formula & system & theory & remark & shortest bond length Zn-O [Å] & longest bond length Zn-O [Å] & bond length Zn-F (to the adsorbate) [Å] \\
\hline
hydroxylated wurtzite ZnO(0001) with a bridging OH density of 5.6 × 10¹⁴ cm⁻² & surface Zn atom (bonded to 3 O, and to F of the adsorbate; 1.5 Å below the adsorbate-free surface's top heavy atom) beside intact adsorbed BF3, adsorbed at a surface density of 0.92 × 10¹⁴ per cm² & r²SCAN+rVV10 & the slab has an unscreened polarization field; a bond of the surface opens & 1.92 & 1.93 & 2.09 \\